First-principles data

Calculations on GeO6Si2 (space group No. 21) (external pressure of 5 GPa) with GGA-PBEsol yield a volume of 14.0 Å³ per atom.

With PET-OMat-S (machine-learned potential), we obtain for Al6Pt3Rh (space group No. 156) a volume of 16.1 Å³ per atom.

With PW91, we obtain for Li2Cu (space group R3m) a volume of 14.4 Å³ per atom.

Calculations on TiNbAl2 (space group Amm2) with SevenNet-l3i5 (machine-learned potential) yield a volume of 16.6 Å³ per atom.